First-principles data

According to r²SCAN, SrZn2F6(010) surface [C2/m] (outermost layer SrZn2F6, subsurface SrZn2F6) has a surface energy γ of 0.53 J/m².
At the r²SCAN level, the (001) surface of TiO(SO4)·H2O [P212121] (ending in O over OH, from the bulk band edges) shows an electron affinity (EA) of 4.75 eV.
At the r²SCAN level, ordered NiGe0.5Si0.5(010) surface [Pmc21] (outermost layer Si, subsurface Ni and, on the other side, outermost layer Ge, subsurface Ni) shows an average surface energy of the two slab faces of 1.62 J/m² and a mean surface stress (fxx + fyy)/2 (tension positive) of 0.8 N/m.
According to r2SCAN+rVV10 with HSE06 band edges, a magnesium dopant on a terbium site in Tb2SiCl2 [P-3m1] (growth conditions most conducive to defect formation) has an E_form at the VBM (q = 0) of 2.26 eV and an E_form at the VBM (q = -1) of 2.29 eV.
According to r2SCAN with HSE06 band edges, an oxygen vacancy in TiSnO4 [Cmmm] (4j, frac. coords. 0 0.19 0.5) (remark: further charges may be stable; By its imaginary polar vibration the perfect crystal would distort at 0 K, and these numbers are for the undistorted form) has a trap level Et − Ev (2+/0) of 2.69 eV and a trap depth Ec − Et (2+/0) of 0.71 eV.
At the r²SCAN level, La2(SO4)3(100) surface [C2/c] (outermost layer a half-occupied layer of O, subsurface S, from the bulk band edges) shows an electron affinity (EA) of 4.24 eV.
At the r²SCAN level, BaCu2SiSe4 [P3221] shows a Si–Se nearest-neighbor distance of 2.29 Å, a Cu–Se nearest-neighbor distance of 2.44 Å and a Ba–Se nearest-neighbor distance of 3.30 Å.
At the r²SCAN level, LaCu2O4(211) surface [I41/a] (outermost layer O, subsurface LaO, from the bulk band edges) shows a valence band maximum below the vacuum level of 4.82 eV.
At the HSE level, Li on Be's site in Be2SnGeAs4 [I-4] (site 2c at 0 0.5 0.25) shows a trap level Et − Ev (0/1-) of 0.03 eV and a trap depth Ec − Et (0/1-) of 1.28 eV.
At the r2SCAN+rVV10 with HSE06 band edges level, an antimony self-interstitial in ordered Ga0.25Al0.75Sb [P-43m] shows a ZPL energy for hole capture by the 0 charge state of 0.70 eV, a relaxation energy E_rel (hole capture, initial charge 0) of 0.59 eV, an average phonon energy ⟨ħω⟩ for hole trapping at a defect of charge 0 of 8 meV, a lower bound on the Huang–Rhys factor S for hole capture in charge state 0 of 78.2 and a classical hole capture barrier (q = 0) of 0.01 eV.
According to r2SCAN+rVV10 with HSE06 band edges, a sulfur vacancy in NaCl-type BaS (remark: further charges may be stable) has a trap level Et − Ev (2+/1+) of 1.73 eV, a trap depth Ec − Et (2+/1+) of 1.39 eV, a trap level Et − Ev (1+/0) of 3.09 eV and a trap depth Ec − Et (1+/0) of 0.03 eV.
At the HSE level, Al on Zn's site in MgZnSe2 [Pna21] shows a trap level Et − Ev (1+/0) of 3.08 eV and a trap depth Ec − Et (1+/0) of 0.04 eV.
At the r²SCAN level, the (101) surface of ScNiCuSi2 [I-4m2] (ending in half a plane of Sc over Cu) shows a vacuum work function of 3.63 eV.
According to r2SCAN with HSE06 band edges, a phosphorus self-interstitial in Ga5P3Se3 [Pmm2] (growth conditions most conducive to defect formation) (remark: further charges may be stable) has an E_form at the VBM (q = +1) of 2.01 eV, an E_form at the VBM (q = 0) of 2.88 eV and an E_form at the VBM (q = -1) of 3.60 eV.
At the HSE level, a defect pair of a germanium dopant on a silicon site and a vanadium dopant on a silicon site in 4H-SiC shows a binding energy (energy released on pairing) for Fermi energy at the valence band edge of 0.02 eV, a binding energy (energy released on pairing) for Fermi energy at mid-gap of 0.01 eV, a binding energy (energy released on pairing) for Fermi energy at the conduction band edge of -0.03 eV and a binding energy (energy released on pairing) for neutral pair from neutral constituents of 0.01 eV.
According to r2SCAN+rVV10 with HSE06 band edges, antisite zinc on the copper sublattice in kesterite AgCuZnSnSe4 (growth conditions most conducive to defect formation) has an E_form at the VBM (q = +1) of -0.14 eV and an E_form at the VBM (q = 0) of 0.64 eV.
At the r2SCAN with HSE06 band edges level, antisite chlorine on the oxygen sublattice in NdOCl [P4/nmm] (remark: further charges may be stable) shows a ZPL energy for hole capture by the 0 charge state of 5.47 eV, a relaxation energy E_rel (hole capture, initial charge 0) of 0.71 eV, an average phonon energy ⟨ħω⟩ for hole trapping at a defect of charge 0 of 33 meV, a lower bound on the Huang–Rhys factor S for hole capture in charge state 0 of 21.7, a classical hole capture barrier (q = 0) of 7.98 eV and a photoluminescence peak energy for radiative recombination of a valence-band hole with the defect in charge state 0 of 4.76 eV.
At the r²SCAN level, the (101) surface of SrCu2(SeO3)2Cl2 [P21] (ending in Cl over CuCl, SeO and SrO) shows an ESS − EV (filled surface states) of 0.54 eV and a mean of the two principal surface stresses (tension positive) of 0.0 N/m.
At the r²SCAN level, D011 NiAl3 shows a theoretical bandgap energy of 0.00 eV. Experiment gives NiAl3 (Pnma) a band gap of 0 eV (metallic, no gap).
At the r²SCAN level, a single cobalt impurity atom in SrSn3 [R-3m] (remark: it replaces Sn; with a chemical potential of 0.0 eV for the replaced atom) shows an enthalpy of dissolution of the solute from its elemental form of 1.34 eV.
At the r²SCAN level, a defect pair of substitutional phosphorus and substitutional phosphorus in Si shows a trap level Et − Ev (2+/1+) of 0.12 eV and a trap level Et − Ev (1+/0) of 0.44 eV.
At the HSE level, a defect pair of a zinc dopant on a gallium site and a phosphorus vacancy in GaP shows a total magnetic moment in charge state +2 of 0 μ_B, a total magnetic moment in charge state 0 of 0 μ_B, a total magnetic moment in charge state -1 of 1 μ_B and a total magnetic moment in charge state -2 of 0 μ_B.
At the HSE level, a defect pair of a magnesium dopant on a zirconium site and a silicon dopant on a zirconium site in monoclinic ZrO2 (remark: the host may rearrange around Mg_Zr–Si_Zr(+1); a lower state of Mg_Zr–Si_Zr(+1) may be missing; shallow levels aren't counted) shows a maximum stable defect charge q of 1 e.
At the HSE level, a defect pair of an aluminum dopant on a gallium site and a sulfur dopant on an oxygen site in beta-Ga2O3 (remark: the host may rearrange around Al_Ga–S_O(+4)) shows a metastable trap level Et − Ev (5+/4+) of 0.10 eV, a metastable trap depth Ec − Et (5+/4+) of 4.08 eV, a metastable trap level Et − Ev (4+/3+) of 1.90 eV and a metastable trap depth Ec − Et (4+/3+) of 2.28 eV.